DFT results

Crystal & System & Theory & Remark & Result \\
\hline
non-crystalline Ga2O3 & O atom (neighbours Ga at 1.82 Å (which has 4 O), Ga at 1.84 Å (5 O), Ga at 2.34 Å (4 O); 2.8 Å from the defect) at an O vacancy (charge 0; the missing O was bonded to 3 Ga; nearest metals Ga at 1.7 Å, Ga at 1.7 Å, Ga at 2.1 Å, Ga at 3.1 Å and Ga at 3.2 Å), spectral broadening 1 eV, measured ZnO peak used as the energy calibration standard & r2SCAN with half a core hole & such values missed their lab check; a learned potential made the glass & onset of the O K-edge absorption (where the cross-section reaches 0.25 Mb) 532.17 eV; centroid of the O K-edge absorption (over 528 to 548 eV) 538.61 eV; peak energy of the O K-edge absorption (1st of 3 peaks) 534.6 eV; peak energy of the O K-edge absorption (2nd of 3 peaks) 537.2 eV; peak energy of the O K-edge absorption (3rd of 3 peaks) 540.0 eV \\
low-density a-InGaZnO4 (ρ = 5.24 g/cm³) & O atom (neighbours Ga at 1.84 Å (which has 4 O), Zn at 1.85 Å (3 O), Zn at 1.90 Å (3 O); 2.82 Å from the defect) at an O vacancy (charge 0; the missing O was bonded to 1 In and 3 Zn; nearest metals Zn at 1.8 Å, In at 1.9 Å, Zn at 2.3 Å and Zn at 2.7 Å), spectral broadening 1 eV, measured ZnO peak used as the energy calibration standard & r2SCAN with a full core hole & such values missed their lab check; a learned potential made the glass & onset of the O K-edge absorption (where the cross-section reaches 0.25 Mb) 532.34 eV; centroid of the O K-edge absorption (over 528 to 548 eV) 538.78 eV; peak energy of the O K-edge absorption (1st of 4 peaks) 534.8 eV; peak energy of the O K-edge absorption (2nd of 4 peaks) 540.8 eV; peak energy of the O K-edge absorption (3rd of 4 peaks) 543.3 eV; peak energy of the O K-edge absorption (4th of 4 peaks) 545.7 eV \\
amorphous phase of In-Ga-Zn-O with 2:1:3 cation stoichiometry & O atom (neighbours Ga at 1.95 Å (which has 5 O), Zn at 2.11 Å (3 O), In at 2.34 Å (5 O), In at 2.36 Å (6 O), In at 2.46 Å (5 O); 2.1 Å from the defect) at an O vacancy (charge 0; the missing O was bonded to 2 In and 1 Zn; nearest metals Zn at 1.3 Å, In at 2.1 Å, In at 2.2 Å, Ga at 2.9 Å and Ga at 3.0 Å), spectral broadening 1 eV, measured ZnO peak used as the energy calibration standard & r2SCAN with a full core hole & such values missed their lab check; a learned potential made the glass & onset of the O K-edge absorption (where the cross-section reaches 0.25 Mb) 531.54 eV; centroid of the O K-edge absorption (over 528 to 548 eV) 538.55 eV; peak energy of the O K-edge absorption (1st of 3 peaks) 533.0 eV; peak energy of the O K-edge absorption (2nd of 3 peaks) 538.0 eV; peak energy of the O K-edge absorption (3rd of 3 peaks) 546.0 eV \\
amorphous GaZnO_x (Ga/Zn = 2/1) & O atom (neighbours Ga at 1.83 Å (which has 4 O), Zn at 1.89 Å (3 O), Zn at 2.06 Å (4 O); 3.32 Å from the defect) at an O vacancy (charge 0; the missing O was bonded to 2 Ga and 1 Zn; nearest metals Ga at 1.2 Å, Ga at 1.5 Å, Zn at 2.7 Å, Ga at 3.5 Å and Zn at 3.6 Å), spectral broadening 1 eV, measured ZnO peak used as the energy calibration standard & LAK with a full core hole on r2SCAN geometries & such values missed their lab check; a learned potential made the glass; includes a lasting rearrangement of the glass & onset of the O K-edge absorption (where the cross-section reaches 0.25 Mb) 532.00 eV; centroid of the O K-edge absorption (over 528 to 548 eV) 538.47 eV; peak energy of the O K-edge absorption (1st of 3 peaks) 533.4 eV; peak energy of the O K-edge absorption (2nd of 3 peaks) 537.9 eV; peak energy of the O K-edge absorption (3rd of 3 peaks) 542.8 eV \\
amorphous InZnO_x (In/Zn = 1/5) & random O atom, in the absence of defects & r2SCAN with half a core hole & such values missed their lab check; a learned potential made the glass & onset of the O K-edge absorption (where the cross-section reaches 0.25 Mb, with 1 eV broadening, calibrated to ZnO's measured peak, mean over 48 sites) 531.65 eV; onset of the O K-edge absorption (where the cross-section reaches 0.25 Mb, with 1 eV broadening, calibrated to ZnO's measured peak, lowest of 48 sites) 530.92 eV; onset of the O K-edge absorption (where the cross-section reaches 0.25 Mb, with 1 eV broadening, calibrated to ZnO's measured peak, highest of 48 sites) 532.35 eV; scatter (1σ) of the onset of the O K-edge absorption (over 48 sites) 0.35 eV; onset of the O K-edge absorption (where the cross-section reaches 0.25 Mb, with 1 eV broadening, calibrated to ZnO's measured peak, mean over the 6 sites where it's bonded to 2 In and 2 Zn) 531.44 eV; onset of the O K-edge absorption (where the cross-section reaches 0.25 Mb, with 1 eV broadening, calibrated to ZnO's measured peak, mean over the 4 sites where it's bonded to 1 In and 2 Zn) 531.10 eV \\
amorphous phase of In-Ga-Zn-O with 2:3:1 cation stoichiometry & O atom (neighbours Ga at 1.85 Å (which has 4 O), Zn at 1.98 Å (5 O), In at 2.07 Å (4 O)), sample 2, generated by quenching, no defect introduced, smeared by 1 eV, energy axis anchored to the peak position measured for ZnO & r2SCAN with half a core hole & such values missed their lab check; a learned potential made the glass & onset of the O K-edge absorption (where the cross-section reaches 0.25 Mb) 532.07 eV; centroid of the O K-edge absorption (over 528 to 548 eV) 538.64 eV; peak energy of the O K-edge absorption (1st of 3 peaks) 535.6 eV; peak energy of the O K-edge absorption (2nd of 3 peaks) 537.4 eV; peak energy of the O K-edge absorption (3rd of 3 peaks) 541.8 eV \\
amorphous InZnO_x (In/Zn = 5/1) & O atom (neighbours In at 2.13 Å (which has 5 O), In at 2.14 Å (5 O), In at 2.25 Å (6 O), In at 2.37 Å (6 O)), quenched structure 1 without defects, reorganized into a lower-energy form, spectrum broadened by 1 eV, energy scale aligned using the measured ZnO peak & r2SCAN with half a core hole & such values missed their lab check; a learned potential made the glass & onset of the O K-edge absorption (where the cross-section reaches 0.25 Mb) 531.48 eV; centroid of the O K-edge absorption (over 528 to 548 eV) 537.95 eV; peak energy of the O K-edge absorption (1st of 2 peaks) 533.6 eV; peak energy of the O K-edge absorption (2nd of 2 peaks) 538.8 eV \\
amorphous In-Ga oxide (In:Ga = 1:5) & O atom (neighbours Ga at 1.94 Å (which has 3 O), Ga at 1.94 Å (5 O), In at 2.12 Å (6 O); 3.54 Å from the defect) at an O vacancy (charge 0; the missing O was bonded to 3 Ga; nearest metals Ga at 1.9 Å, Ga at 2.2 Å, Ga at 2.4 Å, Ga at 2.6 Å and Ga at 3.9 Å), 1 eV broadening, energy scale calibrated to ZnO's measured peak & r2SCAN with half a core hole & such values missed their lab check; a learned potential made the glass & onset of the O K-edge absorption (where the cross-section reaches 0.25 Mb) 531.47 eV; centroid of the O K-edge absorption (over 528 to 548 eV) 538.80 eV; peak energy of the O K-edge absorption (1st of 3 peaks) 533.5 eV; peak energy of the O K-edge absorption (2nd of 3 peaks) 536.9 eV; peak energy of the O K-edge absorption (3rd of 3 peaks) 540.4 eV \\
amorphous Ga-Zn oxide (Ga:Zn = 5:1) & O atom (neighbours Ga at 1.81 Å (which has 4 O), Ga at 1.83 Å (4 O), Zn at 2.27 Å (5 O)), defect-free, quenched sample 7, 1 eV broadening, energy scale calibrated to ZnO's measured peak & r2SCAN with a full core hole & such values missed their lab check; a learned potential made the glass & onset of the O K-edge absorption (where the cross-section reaches 0.25 Mb) 532.14 eV; centroid of the O K-edge absorption (over 528 to 548 eV) 538.30 eV; peak energy of the O K-edge absorption (1st of 2 peaks) 535.0 eV; peak energy of the O K-edge absorption (2nd of 2 peaks) 536.7 eV \\
amorphous In-Ga-Zn oxide (In:Ga:Zn = 1:3:2) & O atom (neighbours Ga at 1.80 Å (which has 5 O), Zn at 2.00 Å (5 O), In at 2.12 Å (5 O); 3.04 Å from the defect) at an O vacancy (charge +2; the missing O was bonded to 2 Ga and 1 Zn; nearest metals Ga at 1.9 Å, Zn at 2.1 Å, Ga at 2.6 Å, Ga at 3.2 Å and Zn at 3.3 Å), 1 eV broadening, energy scale calibrated to ZnO's measured peak & LAK with a full core hole on r2SCAN geometries & such values missed their lab check; a learned potential made the glass & onset of the O K-edge absorption (where the cross-section reaches 0.25 Mb) 531.45 eV; centroid of the O K-edge absorption (over 528 to 548 eV) 538.34 eV; peak energy of the O K-edge absorption (1st of 2 peaks) 535.1 eV; peak energy of the O K-edge absorption (2nd of 2 peaks) 539.3 eV \\
amorphous Ga-Zn oxide (Ga:Zn = 1:2) & O atom (neighbours Ga at 1.81 Å (which has 4 O), Ga at 1.83 Å (4 O), Zn at 1.99 Å (4 O)), defect-free, quenched sample 1, 1 eV broadening, energy scale calibrated to ZnO's measured peak & r2SCAN with a full core hole & such values missed their lab check; a learned potential made the glass & onset of the O K-edge absorption (where the cross-section reaches 0.25 Mb) 532.75 eV; centroid of the O K-edge absorption (over 528 to 548 eV) 538.58 eV; peak energy of the O K-edge absorption (1st of 4 peaks) 535.3 eV; peak energy of the O K-edge absorption (2nd of 4 peaks) 538.5 eV; peak energy of the O K-edge absorption (3rd of 4 peaks) 543.2 eV; peak energy of the O K-edge absorption (4th of 4 peaks) 547.0 eV \\
amorphous InZnO_x (In/Zn = 2/1) & O atom (neighbours In at 2.13 Å (which has 6 O), In at 2.13 Å (4 O), In at 2.17 Å (5 O), In at 2.39 Å (6 O); 2.36 Å from the defect) at an O vacancy (charge 0; the missing O was bonded to 3 In; nearest metals In at 1.6 Å, In at 2.0 Å, In at 2.1 Å, Zn at 3.6 Å and Zn at 3.6 Å), spectral broadening 1 eV, measured ZnO peak used as the energy calibration standard & LAK with a full core hole on r2SCAN geometries & such values missed their lab check; a learned potential made the glass & onset of the O K-edge absorption (where the cross-section reaches 0.25 Mb) 530.66 eV; centroid of the O K-edge absorption (over 528 to 548 eV) 538.09 eV; peak energy of the O K-edge absorption (1st of 2 peaks) 534.2 eV; peak energy of the O K-edge absorption (2nd of 2 peaks) 538.7 eV \\
amorphous phase of In-Ga-Zn-O with 1:1:2 cation stoichiometry & O atom (neighbours Zn at 1.98 Å (which has 4 O), Zn at 1.99 Å (4 O), In at 2.18 Å (6 O), In at 2.18 Å (6 O)), sample 8, generated by quenching, no defect introduced, smeared by 1 eV, energy axis anchored to the peak position measured for ZnO & r2SCAN with half a core hole & such values missed their lab check; a learned potential made the glass & onset of the O K-edge absorption (where the cross-section reaches 0.25 Mb) 531.88 eV; centroid of the O K-edge absorption (over 528 to 548 eV) 538.81 eV; peak energy of the O K-edge absorption (1st of 3 peaks) 533.4 eV; peak energy of the O K-edge absorption (2nd of 3 peaks) 537.7 eV; peak energy of the O K-edge absorption (3rd of 3 peaks) 539.6 eV \\
amorphous In-Ga-Zn oxide (In:Ga:Zn = 3:2:1) & O atom (neighbours Ga at 1.88 Å (which has 4 O), In at 2.22 Å (6 O), In at 2.23 Å (6 O), In at 2.35 Å (6 O)), defect-free, quenched sample 1, 1 eV broadening, energy scale calibrated to ZnO's measured peak & LAK with a full core hole on r2SCAN geometries & such values missed their lab check; a learned potential made the glass & onset of the O K-edge absorption (where the cross-section reaches 0.25 Mb) 532.11 eV; centroid of the O K-edge absorption (over 528 to 548 eV) 538.17 eV; peak energy of the O K-edge absorption (1st of 2 peaks) 534.1 eV; peak energy of the O K-edge absorption (2nd of 2 peaks) 538.6 eV \\
amorphous GaZnO_x (Ga/Zn = 1/5) & O atom (neighbours Zn at 1.87 Å (which has 3 O), Zn at 1.89 Å (4 O), Zn at 1.89 Å (4 O), Zn at 2.20 Å (5 O); 3.66 Å from the defect) at an O vacancy (charge +2; the missing O was bonded to 4 Zn; nearest metals Zn at 2.3 Å, Zn at 2.4 Å, Zn at 2.6 Å, Zn at 3.3 Å and Zn at 3.4 Å), spectral broadening 1 eV, measured ZnO peak used as the energy calibration standard & r2SCAN with half a core hole & such values missed their lab check; a learned potential made the glass & onset of the O K-edge absorption (where the cross-section reaches 0.25 Mb) 531.88 eV; centroid of the O K-edge absorption (over 528 to 548 eV) 539.07 eV; peak energy of the O K-edge absorption (1st of 4 peaks) 534.8 eV; peak energy of the O K-edge absorption (2nd of 4 peaks) 537.1 eV; peak energy of the O K-edge absorption (3rd of 4 peaks) 541.4 eV; peak energy of the O K-edge absorption (4th of 4 peaks) 545.3 eV \\
amorphous GaZnO_x (Ga/Zn = 1/1) & O atom (neighbours Ga at 1.85 Å (which has 4 O), Ga at 1.96 Å (5 O), Zn at 2.03 Å (4 O)), sample 4, generated by quenching, no defect introduced, smeared by 1 eV, energy axis anchored to the peak position measured for ZnO & r2SCAN with a full core hole & such values missed their lab check; a learned potential made the glass & onset of the O K-edge absorption (where the cross-section reaches 0.25 Mb) 532.52 eV; centroid of the O K-edge absorption (over 528 to 548 eV) 538.31 eV; peak energy of the O K-edge absorption (1st of 2 peaks) 534.5 eV; peak energy of the O K-edge absorption (2nd of 2 peaks) 546.3 eV \\